Rb2TeO3 (space group C2/m); HSE06@PBE; theoretical Eg^dir 4.987 eV